Computed values

K4Au2Te (space group #65) was studied in r2SCAN, where its volume per atom equals 37.8 Å^3/atom.